According to DFT-PBEsol, the band of the O-H stretch of OH bonded to Si (one mode per cell) at the reacting site before the step O-SiMe3* + AlMe2(OiPr) → O-AlMe(OiPr)* + SiMe4 (earlier: SiMe3(NMe2) binds at O-H and loses NMe2 as HNMe2) on OH-terminated α-cristobalite SiO₂(101) with 4.9 single Si-OH groups per nm² (computational cell 1.6 nm² in area) (remark: not checked against measurements) has an IR intensity per cell from the dynamic dipole normal to the surface of 30 km/mol. According to DFT-PBEsol, the band of the umbrella of CH3 bonded to N (the lower in wavenumber of 2 such; one mode per cell) at the reacting site after the step SiMe3(NMe2) → SiMe3* + NMe2* on bare GaN(10-10) (1.0 nm² cell) (remark: not checked against measurements; the product may have lower forms) has an IR intensity per cell from the dynamic dipole normal to the surface of 0.0 km/mol. According to rev-vdW-DF2, the band of the C-O stretch of CO bonded to W (the higher in wavenumber of 2 such; one mode per cell) at the reacting site before the step W(CO)5* → W(CO)4* + CO* (earlier: W(CO)6 dissociates at its bond to CO) on bare Ru(0001) (1.0 nm² cell) (remark: not checked against measurements) has an IR intensity per cell from the dynamic dipole normal to the surface of 660 km/mol. According to DFT-PBEsol, the band of the rock of CH3 bonded to C (the 2nd highest in wavenumber of 3 such; 2 modes per cell) at the reacting site before the step O-SiH2(NHtBu)* + H2O → O-SiH2(OH)* + tBuNH2 (earlier: SiH2(NHtBu)2 binds at O-H and loses NHtBu as tBuNH2) on a-InGaZnO₄ surface at a coverage of 6.9 OH/nm² (computational cell 1.2 nm² in area) (remark: not checked against measurements; one small patch, and a learned potential made the glass) has an IR intensity per cell from the dynamic dipole normal to the surface of 1.5 km/mol. At the r²SCAN+rVV10 level, the band of the symmetric C-H stretch of CH3 bonded to three Mo (one mode per cell) at the reacting site after the step AlMe3 → AlMe2* + Me* on clean (110) surface of molybdenum (computational cell 1.1 nm² in area) (remark: not checked against measurements; the product may have lower forms) shows an IR intensity per cell from the dynamic dipole normal to the surface of 0.3 km/mol. At the rev-vdW-DF2 level, the band of the antisymmetric deformation of CH3 bonded to N (8 modes per cell) at the reacting site after the step SiMe2(NMe2)2 → SiMe2(NMe2)* + NMe2* on clean (1̄11) surface of HfO₂ in the monoclinic phase (computational cell 1.3 nm² in area) (remark: not checked against measurements; the product may have lower forms) shows an IR intensity per cell from the dynamic dipole normal to the surface of 12 km/mol. According to rev-vdW-DF2, the band of the Hf-N stretch of N bonded to two C and Hf (3 modes per cell) at the reacting site after the step O-H* + Hf(NEtMe)4 → O-Hf(NEtMe)3* + HNEtMe on OH/H-terminated Si(100)-(2×1) (one of each per dimer, all OH on the same side of the dimer row) (computational cell 1.2 nm² in area) (remark: not checked against measurements; the product may have lower forms) has an IR intensity per cell from the dynamic dipole normal to the surface of 2.2 km/mol. According to rev-vdW-DF2, the band of the symmetric N-H stretch of NH2 bonded to Hf (the lower in wavenumber of 2 such; one mode per cell) at the reacting site after the step N-H* + N-Hf(NH2)3* → (N)2Hf(NH2)2* + NH3 (earlier: HfCl4 binds at N-H and loses Cl as HCl, then NH3 replaces the grafted group's Cl with NH2, releasing HCl (three times)) on β-Si₃N₄(0001) functionalized with NH₂ at 6.0/nm² and NH at 6.0/nm² (computational cell 1.5 nm² in area) (remark: not checked against measurements; the product may have lower forms) has an IR intensity per cell from the dynamic dipole normal to the surface of 0.2 km/mol. At the DFT-PBEsol level, the band of the bend of OH bonded to two Al and Ru (the 2nd highest in wavenumber of 3 such; one mode per cell) at the reacting site after the step O-H* + Ru(EtCp)2 → O-Ru(EtCp)* + EtCpH on hydroxylated α-Al2O3(0001), with 15.3 bridging OH per nm² (1.4 nm² cell) (remark: not checked against measurements; the product may have lower forms; rough, from few k-points) shows an IR intensity per cell summed over both in-plane directions of 82 km/mol. According to rev-vdW-DF2, the band of the Zr-O stretch of OH bonded to two Zr (mixed with the bend of OH bonded to two Zr; one mode per cell) at the reacting site after the step O-H* + MoO2Cl2 → O-MoO2Cl* + HCl on OH-terminated monoclinic ZrO₂(001) (7.5 bridging OH nm⁻²) (computational cell 1.1 nm² in area) (remark: not checked against measurements; the product may have lower forms; less sure, as it couples to atoms that were held) has an IR intensity per cell from the dynamic dipole normal to the surface of 0.2 km/mol.